{"formula": "Bi2WO6 (BWO)", "sg": "C2/m", "xc": "r2SCAN", "electronic permittivity by r2SCAN": 6.17}
{"formula": "Na3AlF6 (trisodium hexafluoroaluminate)", "sg": "P21/c", "xc": "r2SCAN", "electronic permittivity by r2SCAN": 1.85}
{"formula": "ordered In0.75Ga0.25P", "sg": "I-42m", "xc": "r2SCAN", "electronic permittivity by r2SCAN": 9.59}
{"formula": "PbAl2O4 (lead aluminate)", "sg": "Ama2", "xc": "r2SCAN", "electronic permittivity by r2SCAN": 3.46}
{"formula": "Sr6BiAl(BO3)6", "sg": "R-3", "xc": "r2SCAN", "electronic permittivity by r2SCAN": 3.18}
{"formula": "Sr3Ga2As4", "sg": "C2/c", "xc": "r2SCAN", "electronic permittivity by r2SCAN": 9.20}
{"formula": "InAsTe3", "sg": "R3m", "xc": "r2SCAN", "electronic permittivity by r2SCAN": 15.56}
{"formula": "ordered Mg0.8Zn0.2S", "sg": "R3m", "xc": "r2SCAN", "electronic permittivity by r2SCAN": 4.07}
{"formula": "ordered AlSb0.125As0.875", "sg": "F-43m", "xc": "r2SCAN", "electronic permittivity by r2SCAN": 8.53}
{"formula": "Tl3TaSe4 (thallium tantalum selenide)", "sg": "I-43m", "xc": "r2SCAN", "electronic permittivity by r2SCAN": 7.24}
{"formula": "Tl6WO12", "sg": "R-3", "xc": "r2SCAN", "electronic permittivity by r2SCAN": 6.89}
{"formula": "Cu2InAlSe2S2", "sg": "P1", "xc": "r2SCAN", "electronic permittivity by r2SCAN": 7.66}